Simulation summary

[HSE06 ΔSCF on r2SCAN geometries] gallium nitride, Ag_Ga, charge -2, atom: Ga with 4 N at 1.86 to 1.97 Å, 3.2 Å from the defect (remark: such values missed their lab check, which had only other elements): core-level Ga 2p binding-energy shift (relative to the perfect crystal) = -0.99 eV
[HSE06 ΔSCF on r2SCAN geometries] gallium phosphide, H_i-N_P pair, charge +1, atom: Ga with 1 N at 2.06 Å and 3 P at 2.35 to 2.40 Å, 2.1 Å from the defect (remark: such values missed their lab check, which had only other elements; one k-point can split like atoms by about 0.3 eV): core-level Ga 2p binding-energy shift (relative to the perfect crystal) = 0.56 eV
[r2SCAN ΔSCF] amorphous gallium-zinc oxide (1:2 Ga:Zn), Ga atom (with a share of the trapped electrons; neighbours O at 1.86, 1.87 and 1.99 Å; nearest metal Zn at 2.44 Å; 2.39 Å from the defect) at interstitial H (charge -1; as a hydroxyl; nearest metals Ga at 2.4 Å, Zn at 2.5 Å, Zn at 2.5 Å, Zn at 2.7 Å and Zn at 2.7 Å) (remark: not checked against measurements; a learned potential made the glass; metals trap two of the electrons, and in HSE06 such forms are almost never as stable as charge +1; includes a lasting rearrangement of the glass; without the cell's charged background, about 0.2 eV higher per unit of positive charge): core-level Ga 2p binding-energy shift (relative to its element's mean in the defect-free film) = -0.55 eV
[r2SCAN ΔSCF] gallium arsenide, Mo_Ga, charge -1, atom: Ga with 4 As at 2.45 to 2.46 Å, 4.0 Å from the defect (remark: such values missed their lab check, which had only other elements; one k-point can split like atoms by about 0.3 eV): core-level Ga 2p binding-energy shift (relative to the perfect crystal) = -0.41 eV, initial-state part of the Ga 2p shift (relative to the perfect crystal) = -0.31 eV, final-state (screening) part of the Ga 2p shift (relative to the perfect crystal) = -0.10 eV
[HSE06 ΔSCF on r2SCAN geometries] amorphous Ga2O3, Ga atom (neighbours O at 1.80, 1.84, 1.85 and 1.94 Å; nearest metal Ga at 2.96 Å; 2.4 Å from the defect) at interstitial H (charge +1; as a hydroxyl; nearest metals Ga at 2.3 Å, Ga at 2.4 Å, Ga at 2.4 Å, Ga at 2.5 Å and Ga at 2.9 Å) (remark: not checked against measurements; a learned potential made the glass; without the cell's charged background, about 0.2 eV higher per unit of positive charge): core-level Ga 2p binding-energy shift (relative to its element's mean in the defect-free film) = 0.02 eV
[r2SCAN ΔSCF on HSE06 geometries] SiO2/GaN(1-100), Ga atom (bonded to 3 N at 1.97 to 2.07 Å and 1 Ga at 2.65 Å; 1.9 Å from the defect's centre; 4.5 Å into the GaN from the interface) (the higher in binding energy of 2 such) at an N vacancy (charge -1; 3.4 Å into the GaN from the interface) in a stack (remark: atoms' shifts narrowly missed their lab check; one small model of the interface): core-level Ga 2p binding-energy shift (relative to the same atom without the defect) = -0.94 eV
[HSE06 ΔSCF on r2SCAN geometries] amorphous indium-gallium oxide (1:1 In:Ga), Ga atom (neighbours O at 1.81, 1.83, 1.83 and 1.84 Å; nearest metal Ga at 3.10 Å; 2.43 Å from the defect) at interstitial H (charge +1; as a hydroxyl; nearest metals Ga at 2.4 Å, Ga at 2.5 Å, In at 2.6 Å, In at 2.6 Å and In at 2.7 Å) (remark: not checked against measurements; a learned potential made the glass; without the cell's charged background, about 0.2 eV higher per unit of positive charge): core-level Ga 2p binding-energy shift (relative to its element's mean in the defect-free film) = 0.23 eV
[r2SCAN ΔSCF] aluminum nitride, Ge_Al-Ga_Al pair, charge -1, atom: Ga with 4 N at 1.94 to 1.96 Å, part of the defect (remark: such values missed their lab check, which had only other elements): core-level Ga 2p binding-energy shift (relative to Ga on Al's site at charge 0) = -0.35 eV, initial-state part of the Ga 2p shift (relative to Ga on Al's site at charge 0) = -0.32 eV, final-state (screening) part of the Ga 2p shift (relative to Ga on Al's site at charge 0) = -0.03 eV
[PBEsol ΔSCF on HSE06 geometries] a-Al2O3 on a-InGaZnO4, Ga atom (bonded to 3 O at 1.88 to 2.10 Å and 1 Zn at 2.46 Å; 1.4 Å from the defect's centre; 2.7 Å into the amorphous InGaZnO4 from the interface) at an O vacancy (charge 0; 3.9 Å into the amorphous InGaZnO4 from the interface) in a stack (remark: atoms' shifts narrowly missed their lab check; one small model of the interface; includes a wider rearrangement of the stack): core-level Ga 2p binding-energy shift (relative to the mean line inside the amorphous InGaZnO4 without the defect) = -0.91 eV, initial-state part of the Ga 2p shift (relative to the mean line inside the amorphous InGaZnO4 without the defect) = -0.12 eV, final-state (screening) part of the Ga 2p shift (relative to the mean line inside the amorphous InGaZnO4 without the defect) = -0.79 eV
[HSE06 ΔSCF on r2SCAN geometries] amorphous gallium-zinc oxide (5:1 Ga:Zn), Ga atom (with a share of the trapped electrons; neighbours O at 1.86 and 1.98 Å; H at 1.63 Å; nearest metal Ga at 2.56 Å; 1.62 Å from the defect) at an O vacancy with one H 2.9 Å away (charge -1; as H on metal; the missing O was bonded to 3 Ga; the metals nearest to the vacant site are Ga at 1.5 Å, Ga at 1.6 Å, Ga at 2.1 Å, Ga at 3.1 Å and Ga at 3.5 Å) (remark: not checked against measurements; a learned potential made the glass; metals trap two of the electrons; without the cell's charged background, about 0.2 eV higher per unit of positive charge): core-level Ga 2p binding-energy shift (relative to its element's mean in the defect-free film) = -0.63 eV
[r2SCAN ΔSCF] In-Ga-Zn oxide (amorphous, 5:1:6 metal atomic ratio), nearest metal to an H on metal at an O vacancy holding one H (charge +1) (remark: not checked against measurements; a learned potential made the glass; without the cell's charged background, about 0.2 eV higher per unit of positive charge): core-level Ga 2p binding-energy shift (relative to its element's mean in the defect-free film, mean over 6 sites where that is Ga) = 0.23 eV, core-level Ga 2p binding-energy shift (relative to its element's mean in the defect-free film, lowest of 6 sites where that is Ga) = -0.08 eV, core-level Ga 2p binding-energy shift (relative to its element's mean in the defect-free film, highest of 6 sites where that is Ga) = 0.50 eV
[LAK ΔSCF on r2SCAN geometries] amorphous In-Ga-Zn oxide (In:Ga:Zn = 3:2:1), Ga atom (neighbours O at 1.81, 1.82, 1.82 and 2.01 Å; nearest metal In at 2.85 Å; 2.9 Å from the defect) at an O vacancy (charge +2; the missing O was bonded to 1 In, 2 Ga and 1 Zn; nearest metals Zn at 2.4 Å, Ga at 2.5 Å, In at 2.8 Å, Ga at 2.9 Å and Ga at 3.5 Å) (remark: not checked against measurements; a learned potential made the glass; without the cell's charged background, about 0.2 eV higher per unit of positive charge): core-level Ga 2p binding-energy shift (relative to its element's mean in the defect-free film) = 0.55 eV
[r2SCAN ΔSCF] In-Ga-Zn oxide (amorphous, 2:3:1 metal atomic ratio), Ga atom (with a share of the trapped electrons; neighbours O at 1.89, 1.91 and 2.01 Å; nearest metal Ga at 2.60 Å; 1.58 Å from the defect) at an O vacancy with one H 2.1 Å away (charge -1; as H on metal; the missing O was bonded to 1 In and 2 Ga; the metals nearest to the vacant site are Ga at 1.6 Å, Ga at 1.6 Å, In at 2.3 Å, Ga at 3.5 Å and Ga at 3.8 Å) (remark: not checked against measurements; a learned potential made the glass; metals trap two of the electrons, and in HSE06 such forms are almost never as stable as charge +1; without the cell's charged background, about 0.2 eV higher per unit of positive charge): core-level Ga 2p binding-energy shift (relative to its element's mean in the defect-free film) = 0.02 eV
[LAK ΔSCF on r2SCAN geometries] amorphous indium-gallium oxide (1:2 In:Ga), Ga atom (neighbours O at 1.83, 1.83 and 1.84 Å; H at 1.60 Å; nearest metal Ga at 3.10 Å; 1.6 Å from the defect) at an O vacancy holding one H (charge +1; as H on metal; the missing O was bonded to 1 In and 2 Ga; nearest metals Ga at 1.7 Å, In at 2.0 Å, Ga at 2.6 Å, Ga at 3.3 Å and In at 3.4 Å) (remark: not checked against measurements; a learned potential made the glass; without the cell's charged background, about 0.2 eV higher per unit of positive charge): core-level Ga 2p binding-energy shift (relative to its element's mean in the defect-free film) = 0.08 eV
[r2SCAN ΔSCF] amorphous gallium-zinc oxide (2:1 Ga:Zn), Ga atom (neighbours O at 1.80, 1.86, 1.87 and 1.89 Å; nearest metal Ga at 3.02 Å), quenched structure 6, no defects (remark: not checked against measurements; a learned potential made the glass): core-level Ga 2p binding-energy shift (relative to its element's mean in the defect-free film) = 0.09 eV
[LAK ΔSCF on r2SCAN geometries] amorphous gallium-zinc oxide (1:1 Ga:Zn), Ga atom (neighbours O at 1.78, 1.82 and 1.85 Å; H at 1.66 Å; nearest metal Zn at 2.75 Å; 1.66 Å from the defect) at an O vacancy holding one H (charge +1; as H on metal; the missing O was bonded to 2 Ga and 1 Zn; nearest metals Ga at 1.8 Å, Ga at 1.9 Å, Zn at 2.6 Å, Zn at 2.9 Å and Ga at 3.3 Å) (remark: not checked against measurements; a learned potential made the glass; without the cell's charged background, about 0.2 eV higher per unit of positive charge): core-level Ga 2p binding-energy shift (relative to its element's mean in the defect-free film) = -0.18 eV